Crystal	Space group	Method	Elastic shear modulus [GPa]	E [GPa]
Zn$_4$AlAsS$_4$	I$\bar{4}$, #82	DFT-r2SCAN	35	90
MgCd3Sb8Si2Br16	P-3m1	r2SCAN+rVV10	7	17
La$_2$ZnTiO$_6$	P2$_1$/c, #14	DFT-r2SCAN	73	190
RuIrTe4	P21/c	DFT-r2SCAN	75	186
FeRh2Zn	I4/mmm	DFT-r2SCAN	91	237
Lu$_2$Hf$_2$ZrC$_2$N$_3$	I4/mmm, #139	DFT-r2SCAN	180	426
KFe$_{10}$Ge$_4$As	P4/m, #83	DFT-r2SCAN	40	105
LaPb7	P4/mmm	DFT-r2SCAN	14	39
MnCo	Cmmm, #65	DFT-r2SCAN	100	243
ScZr$_5$Cu$_2$Ga$_2$Si$_7$S$_2$	Pmmn, #59	DFT (LDA)	86	211
CuTe	F$\bar{4}$3m, #216	DFT-r2SCAN	8	23
Pt$_4$Si	Cmmm, #65	DFT (LDA)	78	213
Fe2Al3	I4/mmm	DFT-r2SCAN	101	239
CaN$_9$	P$\bar{1}$, #2	DFT-r2SCAN	6	18
NaLi$_3$F$_4$	Pm$\bar{3}$m, #221	DFT-r2SCAN	49	118
Cs$_4$IrSi$_{22}$	P4$_2$/mmc, #131	DFT-r2SCAN	52	124